- Mo (110), bare, butylamine adsorbed, 1.12 nm² periodic slab model: optB88-vdW//r2SCAN+rVV10 (remark: not checked against measurements) ΔE$_{ads}$ for the molecularly adsorbed state (negative = stable) -1.57 eV